Simulation summary

We ran PET-OMat-S (machine-learned potential) on yttrium scandium nitride (YScN2) (P4/mmm) (-4.5% uniaxial strain along [100]) and found that its lowest optical phonon at the zone centre (negative if imaginary) is -179.5 cm⁻¹.
We ran DFT-PBE on B20 CoSi (+0.5% biaxial strain in the (001) plane) and found that its lowest optical phonon at the zone centre (negative if imaginary) is 183.7 cm⁻¹.
When Ag6AlAs (Pmm2) is calculated with MACE-MPA-0 (machine-learned potential), the lowest optical phonon at the zone centre (negative if imaginary) is 53.69 cm⁻¹.
When hafnium oxide (HfO2) (I41/amd) (on the lattice of TiO2) is calculated with DFT-PBE, the lowest optical phonon at the zone centre (negative if imaginary) is -150.3 cm⁻¹, the mean electronic relative permittivity is 4.176, the long-wavelength refractive index (mean over directions) is 2.043 and the birefringence (extraordinary less ordinary index) is -0.061. As measured, unstrained HfO2 (phase not stated) has an electronic permittivity of 4 (refractive index squared) and a refractive index of 1.95 (infrared).
When gallium arsenide (GaAs) (I4mm) (at 1.5 GPa) is calculated with rVV10, the lowest optical phonon at the zone centre (negative if imaginary) is 140.8 cm⁻¹.
When CuIn2SbS2 (I-4m2) is calculated with PBE+D3(BJ), the lowest optical phonon at the zone centre (negative if imaginary) is -40.20 cm⁻¹.
When titanium tantalum silicide (TiTaSi2) (P-6m2) (-1.2% uniaxial strain along [001]) is calculated with MACE-MPA-0 (machine-learned potential), the lowest optical phonon at the zone centre (negative if imaginary) is 110.9 cm⁻¹.
We ran PET-OMat-S (machine-learned potential) on delta-Ni2Al3 and found that its lowest optical phonon at the zone centre (negative if imaginary) is 193.1 cm⁻¹.
We ran DFT-PBE on HfSc3N4 (Pm-3m) (+3% uniaxial strain along [001], other dimensions held) and found that its lowest optical phonon at the zone centre (negative if imaginary) is 165.0 cm⁻¹.
When PbSnO2S (P4/mmm) is calculated with DFT-PBEsol, the lowest optical phonon at the zone centre (negative if imaginary) is -165.8 cm⁻¹.
We ran PET-OMAD-S (machine-learned potential) on PbSi2CGe2 (Cm) and found that its lowest optical phonon at the zone centre (negative if imaginary) is 47.40 cm⁻¹.
When Ca3SiSe (Imma) (-3% biaxial strain in the (001) plane) is calculated with MACE-MPA-0+D3(BJ) (machine-learned potential), the lowest optical phonon at the zone centre (negative if imaginary) is -51.29 cm⁻¹.